DFT results

tricopper silicide (Pm-3m, cubic), (111) surface, film thickness 6.2 Å
functional: r2SCAN meta-GGA
remark: doubtful
work function: 4.83 eV